First-principles data

r²SCAN, quasi-harmonic to first order run on trigonal Nb₂Mg₄O₉ (P3̄c1) finished: mean linear thermal expansion coefficient at 300 K from r2SCAN = 8.5 ppm/K, linear thermal expansivity α averaged from 300 K to 1000 K using the r2SCAN meta-GGA = 10.3 ppm/K, average Grüneisen parameter at 300 K (r2SCAN) = 1.39, isochoric temperature derivative of pressure at 300 K from r2SCAN = 3.94 MPa/K
r²SCAN, quasi-harmonic to first order run on orthorhombic AlPtSc (Pnma) finished: mean linear thermal expansion coefficient at 300 K from r2SCAN = 9.6 ppm/K, linear thermal expansivity α averaged from 300 K to 1000 K using the r2SCAN meta-GGA = 10.3 ppm/K, average Grüneisen parameter at 300 K (r2SCAN) = 1.71, isochoric temperature derivative of pressure at 300 K from r2SCAN = 3.78 MPa/K, linear thermal expansion coefficient along the a axis at 300 K (r2SCAN) = 16.8 ppm/K, linear thermal expansion coefficient along the b axis at 300 K (r2SCAN) = 2.1 ppm/K